Computed values

Calculations on orthorhombic Ag₂Ni₂La₃Si₄ (space group Immm) with DFT (r2SCAN) yield a mean Bader basin volume (La) of 21.9 Å³, a mean Bader basin volume (Ni) of 14.7 Å³, a mean Bader basin volume (Ag) of 23.3 Å³ and a mean Bader basin volume (Si) of 20.0 Å³.

Calculations on Ca3CuAl3Si2 (space group P-62m) with DFT (r2SCAN) yield a mean Bader basin volume (Ca) of 13.4 Å³, a mean Bader basin volume (Cu) of 24.3 Å³, a mean Bader basin volume (Al) of 16.1 Å³ and a mean Bader basin volume (Si) of 33.0 Å³.

Calculations on rhombohedral Pd₂CaBa (space group R3̄m) with DFT (r2SCAN) yield a states at the Fermi level per eV per atom of its element (Ba 5d) of 0.32, a states at the Fermi level per eV per atom of its element (Ca 3d) of 0.16 and a states at the Fermi level per eV per atom of its element (Pd 4d) of 0.046.

Calculations on trigonal RbK₂CmV₂O₈ (space group P3̄m1) with DFT (r2SCAN) yield a mean Bader basin volume (Rb) of 26.8 Å³, a mean Bader basin volume (K) of 19.5 Å³, a mean Bader basin volume (Cm) of 17.2 Å³, a mean Bader basin volume (V) of 7.6 Å³ and a mean Bader basin volume (O) of 17.9 Å³.

With DFT (r2SCAN), we obtain for monoclinic BaPtP₂O₈ (space group C2/m) an elastic constant (C44) of 39.0 GPa, an elastic constant (C55) of 38.0 GPa, an elastic constant (C66) of 40.6 GPa, an elastic constant (C15) of -12.1 GPa, an elastic constant (C25) of -15.9 GPa and an elastic constant (C35) of -21.0 GPa.

Calculations on CoAu3Sn6 (space group P21/c) with DFT (r2SCAN) yield a formation energy of -0.02 eV/atom.

Calculations on tetragonal Zn₂Au₄Y (space group I4/mmm) with DFT (r2SCAN) yield a plasma frequency of 5.74 eV, a rms Fermi velocity of 7.51 ×10⁵ m/s, a resistivity times mean free path of 12.1 ×10⁻¹⁶ Ω m², a lowest plasma frequency of 5.71 eV, a highest plasma frequency of 5.76 eV and a resistivity times mean free path along best axis of 11.5 ×10⁻¹⁶ Ω m².

With DFT (r2SCAN), we obtain for Ca3Ag2Ge4 (space group C2/m) a reflectance (450 nm) of 45 %, a reflectance (550 nm) of 43 %, a reflectance (633 nm) of 43 % and a reflectance (650 nm) of 44 %.

With r²SCAN+rVV10, we obtain for tetragonal Ca₂Sb (space group P4/nmm) an absorption of a small sphere in water (400 to 700 nm) of 7.3 μm²/μm³ and an absorption of a small sphere in water (700 to 1350 nm) of 3.3 μm²/μm³.

When InPS4 (tetragonal, I-4) is measured, the density is 3.16 g/cm³. With r²SCAN+rVV10, we obtain for triclinic InPS₄ (space group P1̄) an energy above hull of 32 meV/atom, a cohesive energy of 3.54 eV/atom and a density of 3.27 g/cm³.

Calculations on trigonal CaAg₂Rb₃Cl₉ (space group P3̄m1) with r²SCAN+rVV10 yield a resistivity times mean free path along worst axis of 213 ×10⁻¹⁶ Ω m².

With DFT (r2SCAN), we obtain for Pt2Cu3Au (space group P4/mmm) a permittivity at 633 nm (ε1) of -10 and a permittivity at 633 nm (ε2) of 16.